First-principles data

| crystal | symmetry | system | method | remark | result |
|---|---|---|---|---|---|
| IrAg2Zn5 | C2/m | neutral Ir vacancy, 32-atom cell | HSE06 | - | density of states within about 0.4 eV of the Fermi level 0.245 states/eV per atom |
| VCoNi$_3$Si$_7$ | Amm2 | As on the Si site (site 3 of 5), 1 of 14 replaced | HSE12s | - | density of states within about 0.4 eV of the Fermi level 0.301 states/eV per atom |
| UOs3B2 | P6/mmm | - | PBEsol | doubtful | density of states within about 0.4 eV of the Fermi level 0.788 states/eV per atom |
| Pt$_2$Cu$_3$Al$_2$ | R3m | neutral Cu vacancy (next to 6 Al and 6 Cu), periodic cell with 28 atoms | PBEsol | - | density of states within about 0.4 eV of the Fermi level 0.440 states/eV per atom |
| D1a WNi$_4$ | - | Mo on the W site, Mo doping level: 25% | HSEsol | - | density of states within about 0.4 eV of the Fermi level 0.549 states/eV per atom |
| Hf6CoSe2 | P31m | - | vdW-DF3-opt1 | - | density of states within about 0.4 eV of the Fermi level 0.625 states/eV per atom |
| Ge$_4$C | P$\bar{1}$ | - | LDA | - | density of states within about 0.4 eV of the Fermi level 0.065 states/eV per atom |
| Ta$_2$Re$_3$W$_2$ | Cm | - | vdW-DF-cx | - | density of states within about 0.4 eV of the Fermi level 0.610 states/eV per atom |
| Y$_6$GaBi$_2$ | P31m | Lu on the Y site (11-fold site), 1 of 18 replaced | HSEsol | - | density of states within about 0.4 eV of the Fermi level 1.008 states/eV per atom |
| Sc3ZnAl3Ge2 | P31m | Sn substituting for Ge, 1 in 6 | SCAN+rVV10 | - | density of states within about 0.4 eV of the Fermi level 0.448 states/eV per atom |
| IrCuIn4 | Fmmm | neutral In-on-Ir antisite, 24-atom cell | PBEsol | - | density of states within about 0.4 eV of the Fermi level 0.443 states/eV per atom |
| Hf4Bi2SbP | P-3m1 | Zr substituting for Hf (3-fold site), 25% Zr | AM05 | - | density of states within about 0.4 eV of the Fermi level 0.308 states/eV per atom |
| rock-salt uranium arsenide | - | - | r2SCAN+SOC | - | density of states within about 0.4 eV of the Fermi level 1.507 states/eV per atom |
| Y$_8$CP$_3$Se$_3$ | R$\bar{3}$m | Lu on the Y site (6-fold site), 1 of 16 replaced | HSE06 | - | density of states within about 0.4 eV of the Fermi level 0.386 states/eV per atom |
| TiVW4N6 | Pm | neutral C interstitial, 24-atom cell | r2SCAN | - | density of states within about 0.4 eV of the Fermi level 0.361 states/eV per atom |
| BaPdZn$_2$ | R3m | Ga on the Zn site (site 2 of 2), 1 of 16 replaced | PBEsol | - | density of states within about 0.4 eV of the Fermi level 0.544 states/eV per atom |
| La$_2$ZrRh$_4$Sb$_3$ | P$\bar{4}$m2 | neutral Sb vacancy (4-fold site), periodic cell with 30 atoms | WC | - | density of states within about 0.4 eV of the Fermi level 0.745 states/eV per atom |
| BaPd$_2$Al$_5$ | Immm | neutral Ba vacancy, periodic cell with 32 atoms | PBEsol | - | density of states within about 0.4 eV of the Fermi level 0.383 states/eV per atom |
| Ba$_8$Sb$_5$Te | I$\bar{4}$ | neutral N in an interstitial position, periodic cell with 28 atoms | r2SCAN | - | density of states within about 0.4 eV of the Fermi level 0.645 states/eV per atom |
| SnGe4 | I41/a | Ga substituting for Sn, 1 in 6 | OFR2 | - | density of states within about 0.4 eV of the Fermi level 0.149 states/eV per atom |
| La$_2$Pt$_6$Ga | C2/m | - | PBEsol | - | density of states within about 0.4 eV of the Fermi level 0.388 states/eV per atom |
| Ti$_3$Mo$_2$Si$_3$ | Amm2 | - | PBEsol | - | density of states within about 0.4 eV of the Fermi level 0.759 states/eV per atom |
| CrPdPt$_2$ | P4/mmm | - | LDA | - | density of states within about 0.4 eV of the Fermi level 1.091 states/eV per atom; spin polarisation near the Fermi level 58.85 %; largest spin moment on one atom 2.517 μB; magnetocrystalline anisotropy (positive for an easy axis) -0.883 meV/atom; magnetocrystalline anisotropy per volume (positive for an easy axis) -10.17 MJ/m³; orbital moment of the most magnetic element 0.037 μB |
| Au7Ag3 | P-1 | - | r2SCAN+D4 | - | density of states within about 0.4 eV of the Fermi level 0.247 states/eV per atom |
| Sc5ZrSb6 | C2/m | - | HSE06 | - | density of states within about 0.4 eV of the Fermi level 0.229 states/eV per atom |
| MgAu$_4$Zn$_2$Al | R$\bar{3}$m | Ge on the Al site, 1 of 4 replaced | HSE06 | - | density of states within about 0.4 eV of the Fermi level 0.220 states/eV per atom |
| ordered Sn$_{0.5}$Ge$_{0.25}$Si$_{0.25}$ | Pm | neutral Sn self-interstitial, periodic cell with 24 atoms | HSE06 | - | density of states within about 0.4 eV of the Fermi level 0.121 states/eV per atom |
| 2H-NbSe2 | P63/mmc | Ca substituting for Nb, 1 in 8 | rVV10 | doubtful: the cells may differ in a second way, such as a distortion that only some of them made, so their differences needn't come from the stated change | density of states within about 0.4 eV of the Fermi level 0.682 states/eV per atom |
| beta-Ti3Au | Pm-3n | Pd substituting for Ti, 1 in 24 | PBEsol | - | density of states within about 0.4 eV of the Fermi level 1.035 states/eV per atom |
| Li$_4$Ba$_3$Bi$_4$ | C2/m | - | HISS | - | density of states within about 0.4 eV of the Fermi level 0.094 states/eV per atom |
| Ba$_2$Ir$_3$O$_8$ | C2/m | Cl on the O site (site 2 of 3), 1 of 16 replaced | PBEsol | doubtful: the average over energy may be far from the value at the Fermi level itself, and can even change the other way | density of states within about 0.4 eV of the Fermi level 0.410 states/eV per atom |
| Ru$_7$Rh$_2$Ni | P3m1 | - | optB86b-vdW | - | density of states within about 0.4 eV of the Fermi level 1.038 states/eV per atom |